First-principles data

crystal  symmetry  case  theory  result
monoclinic W₅Te₈  C2/m, no. 12  +1.5% uniaxial strain along [001]  PET-OMat-S (machine-learned potential)  energy relative to the unstrained cell 1.679 meV/atom; uniaxial stress, positive in tension 1.475 GPa
monoclinic PtCd₂Ag₂  Cm, no. 8  -  AM05  computed band gap 0.00 eV